Calculated properties

Within HSE06 on r²SCAN geometries, an In atom (bonded to 5 O at 2.03 to 2.30 Å) in low-density amorphous InGaZnO$_4$ (4.75 g/cm³) (defect-free, quenched sample 8) (remark: such values missed their lab check, which had only other elements; a learned potential made the glass) is found to have a ¹¹⁵In quadrupolar coupling constant C_Q of -190 MHz.